According to r²SCAN, the 17 O atoms (those within 4 Å of the defect) at an O vacancy holding two H (charge 0; as two H on metals; the missing O was bonded to 2 In and 2 Ga; nearest metals Ga at 1.8 Å, In at 2.1 Å, Ga at 2.4 Å, In at 2.5 Å and In at 3.6 Å) in amorphous phase of InGaZnO₄ (270 K/ps quench) (remark: not checked against measurements; a learned potential made the glass) has an initial-state ⟨EB(defect) − EB(no defect)⟩ for the O 1s level of the same atoms of 0.06 eV.
At the PBEsol on r2SCAN geometries level, the model's 5 O atoms bonded to three Hf and one Pt in the amorphous HfO2 in a stack of metal-insulator-metal structure with Pt(111) electrodes and an amorphous HfO₂ dielectric (remark: atoms' shifts narrowly missed their lab check; one small model of the interface; the stack has a lower, rebuilt form; the shift's zero is unsure by a few tenths of an eV) shows a mean O 1s initial-state CLS with respect to the average line position 3–5.5 Å from the metal in a-HfO₂ of 0.82 eV, an O 1s ΔBE (initial state, min) vs. the a-HfO₂ average at 3–5.5 Å from the metal of 0.60 eV and a max. initial-state O 1s BE shift vs. the mean BE in a-HfO₂, 3–5.5 Å from the metal of 1.12 eV.
At the r²SCAN level, the 13 O atoms (those within 4 Å of the defect) at an O vacancy (charge +2; the missing O was bonded to 4 In; nearest metals In at 2.4 Å, In at 2.6 Å, In at 2.6 Å, In at 2.7 Å and Ga at 3.8 Å) in a-InGaZnO (In:Ga:Zn = 3:2:1) (remark: not checked against measurements; a learned potential made the glass; without the cell's charged background, about 0.2 eV higher per unit of positive charge) shows an initial-state ⟨EB(defect) − EB(no defect)⟩ for the O 1s level of the same atoms of 0.15 eV.
According to r²SCAN, the 11 non-hydroxyl O atoms (those within 4 Å of the defect) at interstitial H (charge -1; as a hydroxyl; nearest metals Zn at 2.2 Å, Zn at 2.3 Å, In at 2.5 Å, In at 2.6 Å and In at 2.6 Å) in amorphous indium zinc oxide with an atomic In:Zn ratio of 1:3 (remark: not checked against measurements; a learned potential made the glass; it may ionize in a larger cell; metals trap two of the electrons, and in HSE06 such forms are almost never as stable as charge +1; includes a lasting rearrangement of the glass; without the cell's charged background, about 0.2 eV higher per unit of positive charge) has an initial-state ⟨EB(defect) − EB(no defect)⟩ for the O 1s level of the same atoms of -0.22 eV.
According to r²SCAN, the 15 non-hydroxyl O atoms (those within 4 Å of the defect) at interstitial H (charge +1; as a hydroxyl; nearest metals Ga at 2.4 Å, In at 2.7 Å, Ga at 2.8 Å, In at 2.9 Å and In at 3.1 Å) in amorphous In-Ga oxide (In:Ga = 1:1) (remark: not checked against measurements; a learned potential made the glass; includes a lasting rearrangement of the glass; without the cell's charged background, about 0.2 eV higher per unit of positive charge) has an initial-state ⟨EB(defect) − EB(no defect)⟩ for the O 1s level of the same atoms of 0.15 eV.
At the PBEsol on r2SCAN geometries level, the model's 70 O atoms bonded to two Si in the amorphous SiO2 in a stack of W(110)–amorphous SiO₂–W(110) junction with O added at an areal density of 1.8 nm⁻² (remark: atoms' shifts narrowly missed their lab check; one small model of the interface; the stack has a lower, rebuilt form; the shift's zero is unsure by a few tenths of an eV) shows a mean O 1s initial-state CLS with respect to the average line position 3–5.5 Å from the metal in a-SiO₂ of 0.00 eV, an O 1s ΔBE (initial state, min) vs. the a-SiO₂ average at 3–5.5 Å from the metal of -0.34 eV and a max. initial-state O 1s BE shift vs. the mean BE in a-SiO₂, 3–5.5 Å from the metal of 0.22 eV.
According to r²SCAN, the 11 O atoms (those within 4 Å of the defect) at an O vacancy holding one H (charge +1; as H on metal; the missing O was bonded to 1 In and 2 Zn; nearest metals Zn at 1.8 Å, In at 2.0 Å, Zn at 3.0 Å, Zn at 3.1 Å and Ga at 3.1 Å) in a-InGaZnO (In:Ga:Zn = 1:1:4) (remark: not checked against measurements; a learned potential made the glass; without the cell's charged background, about 0.2 eV higher per unit of positive charge) has an initial-state ⟨EB(defect) − EB(no defect)⟩ for the O 1s level of the same atoms of 0.13 eV.
At the r²SCAN level, the 11 O atoms (those within 4 Å of the defect) at an O vacancy (charge +2; the missing O was bonded to 2 Ga and 1 Zn; nearest metals Ga at 2.1 Å, Zn at 2.4 Å, Zn at 3.1 Å, Ga at 3.2 Å and Zn at 3.5 Å) in a-InGaZnO (In:Ga:Zn = 1:1:2) (remark: not checked against measurements; a learned potential made the glass; without the cell's charged background, about 0.2 eV higher per unit of positive charge) shows an initial-state ⟨EB(defect) − EB(no defect)⟩ for the O 1s level of the same atoms of 0.15 eV.
At the PBEsol on HSE06 geometries level, the model's 4 O atoms bonded to four Al in the amorphous Al2O3 in a stack of Ge(001)–Al₂O₃ interface (remark: atoms' shifts narrowly missed their lab check; one small model of the interface) shows a mean O 1s chemical shift (initial state) from the average binding energy in the bulk-like region of the amorphous Al₂O₃ of 0.37 eV, a min ΔEB(O 1s, initial state) relative to the amorphous Al₂O₃ interior mean of -0.06 eV and a maximum initial-state O 1s core-level shift relative to the mean line inside the amorphous Al₂O₃ of 0.81 eV.
At the r²SCAN level, the 12 non-hydroxyl O atoms (those within 4 Å of the defect) at interstitial H (charge -1; as a hydroxyl; nearest metals Zn at 2.4 Å, Zn at 2.5 Å, In at 2.6 Å, In at 2.6 Å and In at 2.7 Å) in amorphous In-Ga-Zn oxide (In:Ga:Zn = 2:1:3) (remark: not checked against measurements; a learned potential made the glass; metals trap two of the electrons, and in HSE06 such forms are almost never as stable as charge +1; includes a lasting rearrangement of the glass; without the cell's charged background, about 0.2 eV higher per unit of positive charge) shows an initial-state ⟨EB(defect) − EB(no defect)⟩ for the O 1s level of the same atoms of -0.07 eV.
According to r²SCAN, the 13 non-hydroxyl O atoms (those within 4 Å of the defect) at interstitial H (charge -1; as a hydroxyl; nearest metals Ga at 2.2 Å, Ga at 2.4 Å, Zn at 2.4 Å, Zn at 2.6 Å and Zn at 2.7 Å) in amorphous gallium zinc oxide with an atomic Ga:Zn ratio of 1:1 (remark: not checked against measurements; a learned potential made the glass; metals trap two of the electrons, and in HSE06 such forms are almost never as stable as charge +1; includes a lasting rearrangement of the glass; without the cell's charged background, about 0.2 eV higher per unit of positive charge) has an initial-state ⟨EB(defect) − EB(no defect)⟩ for the O 1s level of the same atoms of -0.16 eV.
According to r²SCAN, the 98 O atoms in a-InGaZnO (In:Ga:Zn = 2:2:1) (undefected host, quenched structure no. 1) (remark: not checked against measurements; a learned potential made the glass) has an average initial-state O 1s binding energy shift of the 4 atoms bonded to 3 In and 1 Zn, relative to the average over all O atoms of -0.13 eV, an average initial-state O 1s binding energy shift of the 15 atoms bonded to 1 In and 2 Ga, relative to the average over all O atoms of 0.05 eV, an average initial-state O 1s XPS chemical shift from the overall mean binding energy for the 6 atoms coordinated to 1 In, 2 Ga and 1 Zn of 0.33 eV, an average initial-state O 1s XPS chemical shift from the overall mean binding energy for the 15 atoms coordinated to 1 In, 1 Ga and 1 Zn of -0.20 eV and an average initial-state O 1s XPS chemical shift from the overall mean binding energy for the 3 atoms coordinated to 1 In, 1 Ga and 2 Zn of 0.18 eV.